Simulation summary

compound, symmetry, system, method, change of the net moment by a vacancy [μB]
Li2Ni3FeSc2O8, C2, neutral Ni-site vacancy (V_{Ni}), r2SCAN+U, 4